First-principles data

## HfTiAu₂Cu₂In₂ [I4̄]
MACE-MPA-0 (machine-learned potential) results
G_Hill: 22.20 GPa
Young's modulus (Voigt–Reuss–Hill average): 61.68 GPa
elastic tensor component C11: 115.3 GPa
elastic tensor component C12: 67.68 GPa
elastic tensor component C13: 90.60 GPa
elastic tensor component C33: 116.0 GPa

## CrS [P63/mmc]
SevenNet-0 (machine-learned potential) results
remark: not the ground state
G_Hill: 39.79 GPa
Young's modulus (Voigt–Reuss–Hill average): 100.3 GPa
elastic tensor component C11: 118.6 GPa
elastic tensor component C12: 64.20 GPa
elastic tensor component C13: 27.12 GPa
elastic tensor component C33: 152.3 GPa

## BaIn2O4 [R-3m], on the lattice of BaBi2O4
r2SCAN+D3(BJ) results
G_Hill: 25.43 GPa
Young's modulus (Voigt–Reuss–Hill average): 61.25 GPa
elastic tensor component C11: 51.15 GPa
elastic tensor component C12: 10.09 GPa
elastic tensor component C13: 23.02 GPa

## La₅Nb₂O₁₂ [C2/m]
MACE-MPA-0 (machine-learned potential) results
G_Hill: 48.15 GPa
Young's modulus (Voigt–Reuss–Hill average): 128.6 GPa
Poisson's ratio (Hill): 0.335
polycrystalline longitudinal elastic wave velocity vl: 5.706 km/s
transverse acoustic velocity vT in polycrystalline form: 2.843 km/s
Debye temperature (elastic): 379.1 K

## HgZnSeTe [C2], P1 ordered phase, 50% dissimilar pairs
Stillinger-Weber (force field) results
G_Hill: 22.40 GPa
Young's modulus (Voigt–Reuss–Hill average): 59.57 GPa
highest Γ-point phonon frequency of the simulation cell: 303.6 cm^-1
ΔE vs. Cc order: 7.425 meV atom⁻¹
Poisson's ratio (Hill): 0.330
polycrystalline longitudinal elastic wave velocity vl: 3.549 km/s

## Ba2SrPbS4 [P2/m]
r2SCAN results
G_Hill: 28.10 GPa
Young's modulus (Voigt–Reuss–Hill average): 70.87 GPa
Poisson's ratio (Hill): 0.261
polycrystalline longitudinal elastic wave velocity vl: 4.247 km/s
transverse acoustic velocity vT in polycrystalline form: 2.414 km/s

## Ni5Ge [C2/m]
PET-OMat-S (machine-learned potential) results
G_Hill: 65.00 GPa
Young's modulus (Voigt–Reuss–Hill average): 174.9 GPa
Poisson's ratio (Hill): 0.346
polycrystalline longitudinal elastic wave velocity vl: 5.502 km/s
transverse acoustic velocity vT in polycrystalline form: 2.673 km/s
Debye temperature (elastic): 400.4 K

## RhNi₃Ag₄ [R3m]
PET-OMat-S (machine-learned potential) results
G_Hill: 47.18 GPa
Young's modulus (Voigt–Reuss–Hill average): 126.8 GPa
elastic tensor component C11: 223.9 GPa
elastic tensor component C12: 109.3 GPa
elastic tensor component C13: 84.24 GPa
elastic tensor component C33: 215.2 GPa